Formula, System, Method, Remark, Height of the 0/-2 charge-state transition level above the valence band maximum of monoclinic HfO2 [eV]
Ge on Hf's site near the interface of monoclinic HfO2(001) on amorphous SiO2, "0.5 Å from interface 2 on the m-HfO2 side, 7-fold O-coordinated site", TASK, one site in one model; the same calculation in HSE06 missed its lab check, 4.01